Compound  Space group  Case  Method  Remark  Conduction-band effective mass [m_0]
tetragonal lithium aluminum sulfide (LiAlS2)  I-42d  -  HSE06  -  0.42
rhombohedral aluminum titanium oxide (Al4Ti3O12)  R-3  -  r2SCAN  doubtful  2.26
GaAl3P3As  R3m  on the lattice of GaAl3P3Sb  TPSS  doubtful  0.17
trigonal BaSrSe2O8  P-3m1  -  PBEsol  -  0.54
cubic KYHfTiO6  F-43m  using the KLaHfTiO6 cell parameters  LDA  -  0.49
monoclinic Sr2Ge3O8  C2/m  -  PBEsol  -  0.36
tetragonal barium hafnium tin oxide (BaHfSn2O6)  P4mm  -  PBEsol  -  0.51
triclinic C12H10Cl2HgN2O4  P-1  at 0.5 GPa  r²SCAN+D3(BJ)  -  4.84
triclinic magnesium cadmium mercury selenide (MgCdHg2Se4)  P-1  (010) plane strained biaxially by +1.2%  PBEsol  -  0.38
orthorhombic lead zirconium oxide (PbZrO3)  Amm2  -0.75% [001] uniaxial strain  r²SCAN+SOC  -  0.39
LiYBr4  P2/m  -  r²SCAN+D3(BJ)  doubtful  0.95
monoclinic ordered Zn0.25Cd0.75S  Pm  -  PBEsol  -  0.13
C5H8N4O4  Cc  at 6 GPa  r²SCAN+D3(BJ)  doubtful: two programs disagree under rVV10  3.31
orthorhombic ordered In0.4Ga0.6P  Imm2  biaxially strained by +1.6% in the (100) plane, cell otherwise fixed  r2SCAN  -  0.09
Al5As2Sb3  R3m  -  r²SCAN+D3(BJ)  -  0.13
LiCaLuF6  P3  -  TM  -  0.56
triclinic copper manganese oxide (CuMnO2)  P-1  -1% [100] uniaxial strain  vdW-DF2  -  1.17
monoclinic C3H3BrN2O3  P2_1/m  biaxially strained by +1% in the (001) plane, cell otherwise fixed  rVV10  -  4.43
monoclinic C14H24Sn2  C2/m  -  rVV10  doubtful  2.31
octahydridosilsesquioxane (Si2O3H2)  -  -  rev-vdW-DF2  -  1.25
monoclinic Sb7O5F11  C2  at 5 GPa  PBEsol  doubtful  1.18
tetragonal lithium beryllium tin selenide (Li2BeSnSe4)  I-4  at 0.5 GPa  r2SCAN  doubtful  0.37
monoclinic sodium manganese bismuth oxide (Na3Mn2BiO6)  C2  -  r2SCAN  -  1.87
SiH3BrClF  Pnma  -  rVV10  doubtful  3.89
cubic CaF2  -  -  r2SCAN  -  0.56
cubic lead zinc sulfide (Pb3ZnS4)  P-43m  -  HSE06  -  0.32
orthorhombic calcium gallium fluoride (CaGaF5)  Immm  -  HLE17  -  0.73
tetragonal Rb2SCl4Br2  I4/mmm  -  SCAN  -  0.57
tetragonal B2SbAs  P-4m2  -  LDA  -  0.32
tetragonal AgGa3As2Te2  P-4m2  -  r2SCAN  doubtful: the gap is so narrow that the bands may be inverted  0.04
rhombohedral Ti3Si4C7  R3m  (0001) plane strained biaxially by +0.8%  PBEsol  doubtful  0.78
trigonal GeAs4S7  P-3m1  -  LDA  -  0.22